Task: estimate the RPBE result for cubic NaSbF6 (Fm-3m) (-0.8% strain applied along the [110] axis).
Answer: CBM effective mass 0.97 m_e

Task: estimate the PBEsol result for orthorhombic NbCrO4 (Cmcm).
Answer: CBM effective mass 0.83 m_e

Task: estimate the LDA result for WMoS2Se2 (Pm) (+3% biaxial strain in the (001) plane) (remark: doubtful).
Answer: CBM effective mass 0.51 m_e

Q: What does PBEsol give for MoWO6 (P4mm) (-1.2% biaxial strain in the (110) plane) (remark: doubtful: the cells may differ in a second way, such as a distortion that only some of them made, so their differences needn't come from the stated change)?
A: The CBM effective mass is 0.30 m_e.

Q: What does optB88-vdW give for an ultrathin sheet of Sb2S3 (biaxial in-plane strain ε = -1.5%)?
A: The CBM effective mass is 0.21 m_e.

Task: estimate the PBE result for tetragonal Zr2PbSrO6 (I-42m).
Answer: CBM effective mass 0.48 m_e

Q: What does rev-vdW-DF2 give for CdCl2-type NiCl2 (R-3m) (remark: doubtful)?
A: The CBM effective mass is 1.16 m_e.

Task: estimate the PBE result for trigonal GaCaGeH (P3m1).
Answer: CBM effective mass 0.21 m_e